{"compound": "RbTi2O4F", "space_group": "No. 33", "method": "HSE06", "calculated least direct gap [eV]": 4.61, "calculated band gap with spin-orbit coupling [eV]": 4.61, "density [g/cm³]": 3.43, "energy above competing phases [meV/atom]": 55}